Simulation summary

Ru6Ge2Si (P-6), +0.5% biaxial strain in the (0001) plane
functional: r2SCAN meta-GGA
density of states within about 0.2 eV of the Fermi level: 0.717 states/eV per atom

monoclinic MoCrSi2 (P21, No. 4), +1.6% biaxial strain in the (100) plane, other dimensions held
functional: r2SCAN meta-GGA
density of states within about 0.2 eV of the Fermi level: 0.860 states/eV per atom
mean in-plane stress, positive in tension: 7.811 GPa

orthorhombic ordered Zr0.5Ti0.5Si2 (Amm2, No. 38), -2.4% biaxial strain in the (100) plane
functional: DFT-LDA
density of states within about 0.2 eV of the Fermi level: 0.230 states/eV per atom
energy relative to the unstrained cell: 15.56 meV/atom
mean in-plane stress, positive in tension: -7.135 GPa

NbTe2 (niobium ditelluride), atomically thin sheet
functional: MS2
density of states within about 0.2 eV of the Fermi level: 0.717 states/eV per atom

monoclinic LiAgNiTe2 (C2/m, No. 12)
functional: DFT (PBEsol)
density of states within about 0.2 eV of the Fermi level: 0.571 states/eV per atom

tetragonal BaPd2PAs (P4/mmm, No. 123), +1% biaxial strain in the (001) plane
functional: DFT (PBEsol)
remark: doubtful
density of states within about 0.2 eV of the Fermi level: 0.391 states/eV per atom

tetragonal Sr2TiNbO6 (P4/mmm, No. 123), -1% biaxial strain in the (001) plane
functional: DFT (PBE)
density of states within about 0.2 eV of the Fermi level: 0.199 states/eV per atom
energy relative to the unstrained cell: 3.340 meV/atom
mean in-plane stress, positive in tension: -3.919 GPa

tetragonal SrZnOsO4 (I4mm, No. 107)
functional: DFT (PBEsol)
density of states within about 0.2 eV of the Fermi level: 0.426 states/eV per atom